DFT results

The (100) surface of RhCuAl4 [I422] (5.9 Å film) was studied in LDA, where its electron work function equals 4.5 eV.